Simulation summary

Crystal, Symmetry, Case, measured, Functional, Result
CdZn₃Be₂Se₂Te₄, "C2, #5", "ε_[100] = -2%, uniaxial", -, DFT-r2SCAN, computed lowest direct bandgap 1.751 eV
LiTiIrSn, F-43m, -, -, B3PW91, computed lowest direct bandgap 2.607 eV
Ag₂SiSe₃, "P2₁/c, #14", -, -, DFT-PBEsol, computed lowest direct bandgap 0.686 eV
AgPbP, R3m, -, -, mBJ, computed lowest direct bandgap 1.084 eV
PbTi2O5, Pmmn, at 4.5 GPa, -, TPSSh, computed lowest direct bandgap 2.932 eV
In₃AlN₂PAs, "P1, #1", "-3% uniaxial deformation along [001], cell otherwise fixed", -, DFT-HSE06, computed lowest direct bandgap 1.173 eV; strain energy 9.679 meV atom⁻¹; uniaxial stress (tension positive) -5.543 GPa
In₂YRbF₆, "R3, #146", under 6 GPa pressure, -, DD-RSH-CAM, computed lowest direct bandgap 5.032 eV
SbAsS₃, "Pmn2₁, #31", -, -, rVV10, computed lowest direct bandgap 1.106 eV
GaAlN2, R3m, -, -, DFT-HSE06, computed lowest direct bandgap 3.908 eV
MgPb4S5, Immm, -, -, GLLB-SC, computed lowest direct bandgap 1.532 eV
SnTiSr₂O₆, "C2/m, #12", -, -, HISS, computed lowest direct bandgap 5.794 eV
Cs2KRbAu2P2, Pm, at 2 GPa, -, mBJ, computed lowest direct bandgap 1.464 eV
Be2HgZnSe4, Cm, -, -, DD-RSH-CAM, computed lowest direct bandgap 2.452 eV
AlBN₂, "P4̄m2, #115", "biaxial ε_∥ = -1%, (001) plane", -, rSCAN, computed lowest direct bandgap 3.780 eV
VCu₂AgSe₄, "P4̄2m, #111", -, -, DFT (LDA), computed lowest direct bandgap 1.026 eV
β-gallium(III) nitride, -, "biaxial ε_∥ = -0.8%, (001) plane", "unstrained GaN (zincblende, F-43m): band gap = 3.3 eV (0 K, direct)", DFT-HSE06, computed lowest direct bandgap 3.031 eV